Within PET-OMAD-S (machine-learned potential), CuAgCl2 (space group P-4m2) (remark: doubtful: the cell and its end members may not have kept one structure) is found to have an E_mix (ref. CuCl and AgCl, both F-43m) of -0.028 meV/atom.